DFT results

monoclinic HfO₂, Lu_{Hf}–F_{O}, charge -1, spin 1/2, on the O site with 3 Hf at a mean 2.08 Å, about C1 symmetry, nucleus: Hf with 7 O at 2.07 to 2.25 Å, 3.2 Å from the atom with the most spin | r2SCAN on HSE06 geometries (remark: hardly checked against measurements for such a metal; the orbital term is left out, and may be large; the isotropic part lacks core polarization) | isotropic ¹⁷⁷Hf hyperfine coupling a -25.4 MHz | axial ¹⁷⁷Hf hyperfine coupling b (A∥ = a + 2b) 5.13 MHz
amorphous SiO₂ slab bearing 4.1 OH per square nanometer of surface, band of the O-H stretch of hydrogen-bonded OH bonded to Hf and Si (one mode per cell) at the reacting site after the step O-H* + (O)2Hf(NEtMe)2* → (O)3Hf(NEtMe)* + HNEtMe (earlier: Hf(NEtMe)4 binds at O-H and loses NEtMe as HNEtMe, then the grafted group loses NEtMe as HNEtMe to another O-H), 1.5 nm² supercell | rev-vdW-DF2 (remark: one small patch, and a learned potential made the glass; the product may have lower forms) | mean length of the stretching bonds 0.986 Å
cubic diamond (C), Zn_{C}, charge -1, spin 1/2, about C3v symmetry, nucleus: C with 3 C at 1.49 Å and 1 Zn at 1.85 Å, with the most spin | DFT-HSE06 | principal ¹³C hyperfine value (smallest in size) 36.6 MHz | principal ¹³C hyperfine value (middle in size) 36.6 MHz | principal ¹³C hyperfine value (largest in size) 196 MHz | core-polarization part of the isotropic ¹³C hyperfine coupling -62.8 MHz
ZrSiO₄ (I4₁/amd), Hᵢ–Al_{Si}, lowest formation energy configuration for each q | HSEsol (remark: the supercell may bias an open shell's anisotropy; not checked against measurements) | lowest principal value of the elastic dipole (positive if it expands the crystal) (charge +1, Fermi level at the valence band top) 5.9 eV | middle principal value of the elastic dipole (positive if it expands the crystal) (charge +1, Fermi level at the valence band top) 7.3 eV | highest principal value of the elastic dipole (positive if it expands the crystal) (charge +1, Fermi level at the valence band top) 13.9 eV
amorphous indium-zinc oxide (1:1 In:Zn), O atom (bonded to 3 In at 2.07 to 2.14 Å), quenched sample no. 6, free of defects | LAK on r2SCAN geometries (remark: such values missed their lab check; a learned potential made the glass) | quadrupole coupling C_Q of ¹⁷O 4.59 MHz
amorphous indium-gallium oxide (1:1 In:Ga), O atom (bonded to 4 In; to 3 In without the defect; 3.02 Å from the defect) at an O vacancy with one H 3.2 Å away (charge -1; as H on metal; the missing O was bonded to 3 In and 1 Ga; the metals nearest to the vacant site are Ga at 1.7 Å, In at 1.8 Å, In at 2.5 Å, Ga at 3.6 Å and Ga at 3.7 Å) | DFT-r2SCAN (remark: such values missed their lab check; a learned potential made the glass; metals trap two of the electrons, and in HSE06 such forms are almost never as stable as charge +1) | quadrupole coupling C_Q of ¹⁷O -3.29 MHz | field-gradient asymmetry η 0.49
anatase TiO2 (I41/amd), N on O's site next to Y on Ti's site, charge -1, spin 1/2, about C2v symmetry, nucleus: N with 2 Ti at 1.97 Å and 1 Y at 2.34 Å, part of the defect and with the most spin | DFT-HSE06 (remark: this charge is never the stable one) | isotropic ¹⁴N hyperfine coupling a 19.3 MHz | axial ¹⁴N hyperfine coupling b (A∥ = a + 2b) 36.4 MHz | quadrupole coupling eQVzz/h of ¹⁴N 5.73 MHz | field-gradient asymmetry η 0.09 | net spin on the atom (in its Voronoi cell) 0.863 electrons | net s spin on the atom (in its PAW sphere) 0.018 electrons
bare (11̄02) surface of α-Al₂O₃, ordered monolayer of the carboxylic acid C13H26O2 (R-COOH → RCOO* + H*, R = dodecyl, H* on a surface anion), 4.11 molecules/nm², 1 per cell | rev-vdW-DF2 | number of gauche bonds in the tails 0 per cell | mean number of bonds to the surface 2 per molecule | mean bond length from the molecule's O to the surface's Al 1.92 Å
InGaZnO₄ in a low-density amorphous state at 4.75 g/cm³, nearest metal to an H on metal at an O vacancy holding one H (charge -1; with two electrons trapped on metals) | DFT-r2SCAN (remark: such values missed their lab check; a learned potential made the glass; most sites may ionize in a larger cell; some sites include a lasting rearrangement of the glass; most sites are probably less stable than at charge +1) | size of the quadrupole coupling C_Q of ⁷¹Ga (mean over 17 sites where that is Ga) 16.9 MHz | size of the quadrupole coupling C_Q of ⁷¹Ga (lowest of 17 sites where that is Ga) 7.6 MHz | size of the quadrupole coupling C_Q of ⁷¹Ga (highest of 17 sites where that is Ga) 30.3 MHz | scatter (1σ) of the size of the quadrupole coupling C_Q of ⁷¹Ga (over 17 sites where that is Ga) 7.0 MHz
Ni2Si (Pnma), Re migration by the interstitial mechanism, axes b < a < c | PBEsol on r2SCAN geometries (remark: not checked against measurements; the whole cell distorts, so it may depend on the cell's size) | migration barrier (along [010]) 2.08 eV | migration barrier (in all three dimensions) 2.20 eV | solution energy at the highest saddle (against bulk Re) 6.19 eV
wurtzite GaN (P63mc), Mn on Ga's site next to a vacancy of N, charge +3, spin 2, about Cs symmetry, nucleus: Ga with 4 N at 1.93 to 1.99 Å, 3.12 Å from the atom with the most spin, mean of 2 alike | DFT-HSE06 (remark: the isotropic part lacks core polarization) | principal ⁶⁹Ga hyperfine value (smallest in size) 14.4 MHz | principal ⁶⁹Ga hyperfine value (middle in size) 14.8 MHz | principal ⁶⁹Ga hyperfine value (largest in size) 18.1 MHz
(2×1) reconstruction of clean Si(001), band of the Si-H stretch of SiH2 bonded to Cl and Ge (2 modes per cell) at the reacting site after the step SiH3Cl(g) → SiH2Cl* + H* (at the two atoms of one dimer (bare Si and bare Ge)), 2.4 nm² supercell | DFT-PBEsol (remark: the product may have lower forms) | mean length of the stretching bonds 1.496 Å